Compound, Symmetry, Case, measured, Method, Magnetic moment per atom [Bohr magnetons per atom]
MnSi, P213, on the lattice of MnGe, "unstrained MnSi (B20, P213): saturation moment per atom 0.2 μB (spontaneous moment per Mn; helimagnetic in zero field)", PBE, 0.94
molybdenum tribromide, "P6_3/mcm, #193", -, -, LDA, 0.54